DFT results

According to r2SCAN meta-GGA, hexagonal Rh$_6$HfSi$_4$ (space group P$\bar{6}$m2, no. 187) has a DOS near E$_F$ (about ±0.4 eV) of 0.384 states/eV per atom. At the HSE06 hybrid DFT level, Pd substituting for Cu in TaPtCu4 (space group F-43m) (1 in 16) shows a DOS near E$_F$ (about ±0.4 eV) of 0.349 states/eV per atom. According to HSE06 hybrid DFT, D019 WIr3 (space group P63/mmc) has a DOS near E$_F$ (about ±0.4 eV) of 0.431 states/eV per atom. At the r2SCAN meta-GGA level, neutral antimony on the gold site (8-fold site) in tetragonal Au$_3$Ca$_4$Sb (space group I4/mmm, no. 139) (supercell size: 32 atoms) shows a DOS near E$_F$ (about ±0.4 eV) of 0.352 states/eV per atom. At the HSE06 hybrid DFT level, barium replacing strontium in monoclinic Ga$_2$PtMgSr (space group C2, no. 5) (1/5 substitution) shows a DOS near E$_F$ (about ±0.4 eV) of 0.414 states/eV per atom. According to MS0, trigonal AuZr$_3$Hf$_3$Sb$_2$ (space group P31m, no. 157) has a DOS near E$_F$ (about ±0.4 eV) of 0.623 states/eV per atom. At the HSE06 hybrid DFT level, tin replacing silicon in trigonal Al$_3$PdSc$_3$Si$_2$ (space group P31m, no. 157) (1/6 substitution) (remark: doubtful: the average over energy may be far from the value at the Fermi level itself, and can even change the other way) shows a DOS near E$_F$ (about ±0.4 eV) of 0.333 states/eV per atom. At the r2SCAN meta-GGA level, a neutral titanium vacancy (6-fold site) in monoclinic PdTi$_{10}$Sb$_5$ (space group C2, no. 5) (supercell size: 32 atoms) shows a DOS near E$_F$ (about ±0.4 eV) of 0.947 states/eV per atom.